## tetragonal CrNi2Ag [P4/mmm, No. 123], under 5 GPa
HSE06 results
cell volume per atom: 12.0 Å3/atom

## orthorhombic LaYCu2In6 [Amm2, No. 38]
r2SCAN+SOC results
cell volume per atom: 23.2 Å3/atom

## cubic Mg2Sc6N [Fm-3m, No. 225]
PBEsol results
cell volume per atom: 20.6 Å3/atom

## trigonal SrCa2Sb2 [P-3m1, No. 164]
LDA results
cell volume per atom: 33.8 Å3/atom

## monoclinic Ga3Al2AsN2P2 [Cm, No. 8]
SG4 results
cell volume per atom: 16.2 Å3/atom

## MoPd4 [I4/m], +2% biaxial strain in the (001) plane
PBEsol results
cell volume per atom: 14.7 Å3/atom

## MnNi5 [P4/mmm]
r2SCAN results
remark: not the ground state
cell volume per atom: 11.1 Å3/atom

## orthorhombic Ca2AsF [Pmmn, No. 59]
SevenNet-l3i5 (machine-learned potential) results
cell volume per atom: 23.0 Å3/atom